Calculated properties

Bi2Ni4Sb2As3P (#1) | HSE | computed bandgap: 0.00 eV
Ag2Cu3F8 (C2/m) | HSE12s | computed bandgap: 4.24 eV
Ir2CaB2 (#70), (010) facet, 9.2 Å thick layer | r²SCAN | workfunction: 4.46 eV
HfTe3 (#11), Sn atom occupying a Hf lattice site, 8.33% Sn-doped | HSEsol | N(E) within ~0.4 eV of E_F: 0.299 states/eV per atom
Au (#225) | HSE (remark: doubtful) | N(E) within ~0.4 eV of E_F: 0.309 states/eV per atom
24R-SiC, Be atom occupying a Si lattice site (site 4 of 8), 12.5% Be-doped | r²SCAN+D4 (remark: doubtful) | M_tot per cell: 0.359 μ_B | largest local magnetic moment (spin contribution): 0.168 μ_B
In2BiSe (Fddd) | BEEF-vdW | N(E) within ~0.4 eV of E_F: 0.340 states/eV per atom
In2Sb4Te9 (#8), nanosheet, 2L | HLE17 | computed bandgap: 0.59 eV
Mg3CdZn2S6 (Cm), neutral Mg vacancy (site 2 of 3), 36-atom cell | GGA-PBEsol (remark: doubtful: the moment doesn't fit the electron count, so bands are partly filled on this k-mesh) | computed maximum gap around the Fermi energy: 2.007 eV | computed energy gap between occupied and unoccupied states: 0.000 eV
PtLa2N2 (#139) | r²SCAN | formation energy: -1.44 eV atom⁻¹
Sc7NiBr12 (R-3) | r²SCAN | largest local magnetic moment (spin contribution): 0.564 μ_B
BZrN2Cl (#119), O atom occupying a N lattice site, 1 out of 10 | r²SCAN+rVV10 | M_tot per cell: 1 μ_B | largest local magnetic moment (spin contribution): 0.275 μ_B
Al2BaO4 (#182), H atom occupying an O lattice site (5-fold site), 1 out of 24 | r²SCAN | M_tot per cell: 1 μ_B | largest local magnetic moment (spin contribution): 0.029 μ_B
W3TaSe8 (#25), neutral vacant Se site (site 3 of 4), 24-atom simulation cell, with respect to the elemental phases | PET-OMAD-S (machine-learned potential) (remark: doubtful: it includes the strain energy of another functional's geometry) | ΔE_f: 3.47 eV
ZrTiPd14 (P4/mmm) | TM | N(E) within ~0.4 eV of E_F: 0.970 states/eV per atom
TiCu2Al (P4mm), neutral Cu vacancy (next to 1 Al, 4 Cu and 4 Ti), 48-atom cell, from the pure elements | GGA-PBEsol (remark: doubtful) | ΔE_f: 1.29 eV
Zr3GeO8 (#121), Ru atom occupying a Ge lattice site, 1 out of 4 | GGA-PBEsol | energy of substitution: 4.20 eV
Nb2MoCo (Fm-3m), (110) surface, 4.4 Å film | GGA-PBEsol | nearest-neighbor distance averaged over all atoms: 2.491 angstrom | distance between the top and bottom atomic planes of the slab: 2.089 angstrom | closest atom–atom distance: 2.468 angstrom
Zn3Ni2Pd, (110)-oriented film, roughly 8 Å in thickness, outermost Ni sites occupied by Pt | r²SCAN | workfunction: 4.68 eV
Ba4SSe3 (R-3m), (11-20) surface, 6.9 Å film | r²SCAN+D4 | CBM depth below vacuum: 2.16 eV
TiZrO4 (#109), (110) facet, 9.4 Å thick layer | HSEsol | ionization potential: 8.53 eV
Hf2Be17 (#166), Zr atom occupying a Hf lattice site, 1 out of 4 | rVV10 | N(E) within ~0.4 eV of E_F: 0.159 states/eV per atom
α-RbN3 | HSE | computed bandgap: 5.52 eV
Ti3Si (#223) | GGA-PBEsol | N(E) within ~0.4 eV of E_F: 1.403 states/eV per atom